Computed values

Calculations on Ti$_{3}$Ge (No. 223) with SevenNet-l3i5 (machine-learned potential) yield an atomic volume of 16.0 Å³/atom.
Calculations on MnCoNi4 (Pmm2) with DFT-r2SCAN yield a magnetic moment per atom of 1.39 Bohr magnetons per atom.
Calculations on WAs$_{2}$ (No. 12) (biaxially strained by +1% in the (001) plane, cell otherwise fixed) with SCAN yield a mean density of states in a window of roughly ±0.2 eV centred on E$_{F}$ of 0.366 states/eV per atom.
With PET-OMAD-S (machine-learned potential), we obtain for ordered NaAgSe$_{0.5}$Te$_{0.5}$ (No. 187) (remark: without LO-TO splitting) a highest Γ-point phonon frequency of 179 cm^-1.
Calculations on Sr$_{3}$BN$_{3}$ (No. 123) with PET-MAD-S 1.6 (machine-learned potential) yield a second-order elastic constant C$_{44}$ of 10.51 GPa and a Poisson's ratio from the Hill-averaged bulk and shear moduli of 0.324.
With PBEsol+DMFT, we obtain for AlPd$_{2}$Y (No. 194) a maximum long-time d-shell magnetic moment in the paramagnetic phase of 0.011 μB, a maximum short-time (τ = 0) d-shell moment of 0.719 μB and an effective mass enhancement of 1.006.
With HSE06+BSE, we obtain for BeSe (No. 129) (under uniaxial strain of -1% in the [100] direction) a refractive index at 589 nm including excitonic effects of 2.518.
Calculations on Mg$_{6}$NPBi$_{2}$ (No. 225) with DFT-HSE06 yield a calculated bandgap energy of 0.99 eV.
With PBEsol+DMFT, we obtain for Sn$_{4}$GaZnMn$_{6}$ (No. 191) a maximum long-time d-shell magnetic moment in the paramagnetic phase of 2.619 μB and a maximum short-time (τ = 0) d-shell moment of 3.009 μB.
With DFT-PBEsol, we obtain for Ti2HfMoC4 (P2/m) (on the lattice of Ti2WMoC4) a λ of 0.596 and an electron mean free path (EMFP) at 300 K of 5.114 nm.
Calculations on Mo$_{3}$NbTa (No. 160) with DFT-PBEsol yield a (ρλ)_ab of 7.928 10⁻¹⁶ Ω m², a ρλ along the c-axis of 9.478 10⁻¹⁶ Ω m², a Poisson's ratio from the Hill-averaged bulk and shear moduli of 0.320, a longitudinal wave speed c$_{L}$ in a polycrystal of 5.737 km/s, a transverse sound velocity v$_{t}$ of the polycrystalline aggregate of 2.954 km/s and a Debye temperature Θ$_{D}$ from the average sound velocity of 389.7 K.
Calculations on CaLaNiCu (Amm2) with DFT-PBEsol (remark: without LO-TO splitting) yield a highest Γ-point phonon frequency of 185 cm^-1.
With DFT-r2SCAN, we obtain for Ga$_{2}$In$_{2}$BAs$_{5}$ (No. 119) an a of 3.968 Å, a cell parameter along the c axis of 29.11 Å, a mass density of 5.466 g/cm^3 and an average nearest-neighbor distance ⟨d$_{NN}$⟩ of 2.416 Å.
Calculations on ordered Ba$_{0.5}$Sr$_{0.5}$Zn$_{2}$InGa (No. 38) with DFT-PBEsol yield a B$_{0}$ of 53 GPa.
With PET-MAD-S 1.6 (machine-learned potential), we obtain for AlWNb$_{6}$ (No. 65) (remark: without LO-TO splitting) a highest Γ-point phonon frequency of 319 cm^-1.
Calculations on MgVI4 (R-3m) with SCAN+rVV10 yield a hole effective mass (harmonic mean over directions) of 3.479 m_e and a maximum site-projected spin moment of 2.681 μB.
With rVV10, we obtain for ordered HfS$_{0.5}$SeTe$_{0.5}$ (No. 156) a second-order elastic constant C$_{33}$ of 42.56 GPa, a second-order elastic constant C$_{44}$ of 10.58 GPa and a Poisson's ratio from the Hill-averaged bulk and shear moduli of 0.242.
Calculations on BiLaBa$_{2}$O$_{6}$ (No. 12) (under uniaxial strain of -1.5% in the [010] direction) with DFT-r2SCAN yield an atomic volume of 16.9 Å³/atom.
With DFT-r2SCAN, we obtain for ordered Hg$_{0.25}$Cd$_{0.75}$Se$_{0.5}$Te$_{0.5}$ (No. 38) an atomic volume of 32.1 Å³/atom.
With DFT-r2SCAN, we obtain for In$_{6}$AlAs$_{6}$Bi (No. 160) (remark: without LO-TO splitting) a highest Γ-point phonon frequency of 285 cm^-1.
Calculations on Ti$_{4}$BN$_{3}$ (No. 221) with RPA@r2SCAN yield an E$_{f}$ of -1.47 eV atom⁻¹.
Calculations on Al$_{2}$GaPAs$_{2}$ (No. 119) with SCAN yield a CBM effective mass of 0.34 m_e.
Calculations on TiHfNS (No. 164) with DFT-r2SCAN yield a mean density of states in a window of roughly ±0.2 eV centred on E$_{F}$ of 0.390 states/eV per atom.
Calculations on AlB2PAs2 (Imm2) (at 15 GPa) with optB88-vdW yield a calculated bandgap energy of 0.58 eV.